Calculated properties

orthorhombic AlRu3Sc2 (space group Cmmm) / HSE12s / density of states within about 0.2 eV of the Fermi level 0.482 states/eV per atom
trigonal SSc2 (space group P-3m1) / PBEsol / density of states within about 0.2 eV of the Fermi level 0.945 states/eV per atom / mean Fermi velocity 2.182 10⁵ m/s
rhombohedral C3MoNbV2 (space group R3m) / LDA / density of states within about 0.2 eV of the Fermi level 0.578 states/eV per atom
monoclinic BNS2Y4 (space group P2/m) / rev-vdW-DF2 / density of states within about 0.2 eV of the Fermi level 0.205 states/eV per atom
ScCuSi (space group P-62m) / HSE06 / density of states within about 0.2 eV of the Fermi level 0.121 states/eV per atom
orthorhombic Si2V (space group Fddd), on the lattice of TiSi2 / AM05 / density of states within about 0.2 eV of the Fermi level 0.606 states/eV per atom
V2CN (space group P3m1), on the lattice of Ta2CN / TPSS / density of states within about 0.2 eV of the Fermi level 0.898 states/eV per atom / mean Fermi velocity 1.500 10⁵ m/s / spin polarisation near the Fermi level 73.38 % / largest spin moment on one atom 1.807 μB
monoclinic Sn2Te6Zr (space group C2/m) / LDA / density of states within about 0.2 eV of the Fermi level 0.598 states/eV per atom
cubic Fe4PdZr (space group F-43m) / r2SCAN+SOC / density of states within about 0.2 eV of the Fermi level 0.755 states/eV per atom / largest spin moment on one atom 2.610 μB / largest orbital moment on one atom, in size 0.045 μB
HfPd3Au2 (space group Cmmm) / optB86b-vdW / density of states within about 0.2 eV of the Fermi level 0.332 states/eV per atom
orthorhombic O5RuW (space group Amm2) / r2SCAN / density of states within about 0.2 eV of the Fermi level 0.235 states/eV per atom
cubic Au7Cu (space group Fm-3m) / PBEsol / density of states within about 0.2 eV of the Fermi level 0.314 states/eV per atom / shear modulus (Hill average) 27.26 GPa / Young's modulus (Hill average) 77.68 GPa / elastic constant C11 192.6 GPa / elastic constant C12 161.8 GPa / elastic constant C44 39.98 GPa
orthorhombic PbTi (space group Cmcm) / r2SCAN / density of states within about 0.2 eV of the Fermi level 0.615 states/eV per atom / mean Fermi velocity 2.286 10⁵ m/s
trigonal ReS3TaTe (space group P3m1) / rVV10 / density of states within about 0.2 eV of the Fermi level 0.789 states/eV per atom / shear modulus (Hill average) 26.48 GPa / Young's modulus (Hill average) 68.00 GPa / elastic constant C11 132.8 GPa / elastic constant C12 34.26 GPa / elastic constant C13 23.41 GPa
cubic AlCu2Ta (space group Fm-3m) / r2SCAN (remark: doubtful) / density of states within about 0.2 eV of the Fermi level 0.479 states/eV per atom
rhombohedral SiSn7 (space group R3m) / LDA / density of states within about 0.2 eV of the Fermi level 0.042 states/eV per atom